Computed values

magnesium iridium silicide (Mg2Ir2Si) (P4/mbm), (100) face, film thickness 9.1 Å; DFT (PBEsol) (remark: doubtful); density of states within about 0.2 eV of the Fermi level: 0.498 states/eV per atom
Bi3SeS3 (010) surface (P21/m), film thickness 9.6 Å; hybrid DFT (HSE06); density of states within about 0.2 eV of the Fermi level: 0.153 states/eV per atom
SrAg2Zn intermetallic (R-3m), (11-20) face, film thickness 4.5 Å; hybrid DFT (HSE06); density of states within about 0.2 eV of the Fermi level: 0.260 states/eV per atom
Y2GeAs (001) surface (Cmcm), film thickness 4.0 Å; DFT (PBEsol); density of states within about 0.2 eV of the Fermi level: 0.477 states/eV per atom
NiAu intermetallic (P4/nmm), (001) face, film thickness 13.9 Å; DFT (PBEsol); density of states within about 0.2 eV of the Fermi level: 1.100 states/eV per atom; spin polarisation near the Fermi level: -62.84 %; largest spin moment on one atom: 0.549 μB
Ag5Cu (Cm), (010) surface, 4.2 Å film; DFT (PBEsol) (remark: doubtful); density of states within about 0.2 eV of the Fermi level: 0.238 states/eV per atom
PdAl2 intermetallic, slab cut parallel to the (110) plane, with a thickness of about 15 Å; optB86b-vdW; density of states within about 0.2 eV of the Fermi level: 0.408 states/eV per atom
Ti2AgAl3 intermetallic (Cmmm), (010) face, film thickness 12.4 Å; hybrid DFT (HSE06); density of states within about 0.2 eV of the Fermi level: 0.397 states/eV per atom